Q: What does rev-vdW-DF2 give for the dissociation step *Ru(PF₃)₃ → *Ru(PF₃)₂ + *PF₃ on the (0001) facet of Ru (remark: an earlier saddle may be higher)?
A: The Ru-P distance in the transition state (breaking bond) is 3.30 Å, the magnitude of the transition state's imaginary frequency (rigid slab) is 40 cm-1, the net Bader charge on the adsorbate in the transition state is -0.26 e and the zero-point correction to the forward barrier is -0.03 eV.